Calculated properties

Ca₂AuGa (Fm3̄m) by PBEsol+D3 -> softest optical mode frequency at q = 0 (negative if unstable) 73.33 cm-1
SrCaN4 (C2) by HSE03 -> softest optical mode frequency at q = 0 (negative if unstable) 131.0 cm-1
MgRhAgGa (F4̄3m) by HSE06 -> softest optical mode frequency at q = 0 (negative if unstable) 106.4 cm-1
VAgZn2 (P4/mmm) by HSE06 -> softest optical mode frequency at q = 0 (negative if unstable) 90.19 cm-1
RbCaSbI6 (P312), +1.5% biaxial strain in the (0001) plane, other dimensions held by PET-OMAD-S (machine-learned potential) -> softest optical mode frequency at q = 0 (negative if unstable) 14.84 cm-1
RbKCaH4 (I4mm), +1.8% shear strain between [001] and [100] by PBEsol -> softest optical mode frequency at q = 0 (negative if unstable) 65.26 cm-1, mean clamped-ion dielectric constant 3.071, n_avg (long-wavelength limit, mean over directions) 1.752
ZnHg₂SeTe₂ (P3m1) by Stillinger-Weber (force field) -> softest optical mode frequency at q = 0 (negative if unstable) 35.71 cm-1
ZrSi₅C₆ (R3) by r2SCAN -> softest optical mode frequency at q = 0 (negative if unstable) 148.2 cm-1, mean clamped-ion dielectric constant 8.300, n_avg (long-wavelength limit, mean over directions) 2.881, optical birefringence (extraordinary minus ordinary) 0.050
Zr₂AuAg (P4/mmm) by PBEsol -> softest optical mode frequency at q = 0 (negative if unstable) 85.28 cm-1, basal-plane ρ_e-ph at room temperature 21.10 μΩ-cm, c-axis resistivity due to electron-phonon scattering at room temperature 26.32 μΩ-cm, e-ph coupling constant 0.850, electronic mean free path ℓ at room temperature 3.238 nm
Cd₂Zn₂Se₃Te (Cm) by PBEsol -> softest optical mode frequency at q = 0 (negative if unstable) 38.26 cm-1
K2MgSnTe4 (I-42m) by PET-OMAD-S (machine-learned potential) -> softest optical mode frequency at q = 0 (negative if unstable) 48.44 cm-1
BaP2 (I41/amd) by PET-OMat-S (machine-learned potential) (remark: doubtful: it relaxed to a cell whose proportions differ from the given one's by over 8%) -> softest optical mode frequency at q = 0 (negative if unstable) 62.67 cm-1
MoCl₆ (P3̄1m), under an applied pressure of 2 GPa by rVV10 -> softest optical mode frequency at q = 0 (negative if unstable) 91.89 cm-1
In₄Al₃P₂Sb₅ (R3m), in the In₄Al₃As₂Sb₅ lattice by MACE-MPA-0 (machine-learned potential) -> softest optical mode frequency at q = 0 (negative if unstable) 22.69 cm-1
Al4SiGe3P4 (Cm), -1% biaxial strain in the (001) plane by PBEsol -> softest optical mode frequency at q = 0 (negative if unstable) 61.28 cm-1
WAlS4 (Cmmm), +5.4% shear strain between [100] and [001] by r2SCAN -> softest optical mode frequency at q = 0 (negative if unstable) -156.0 cm-1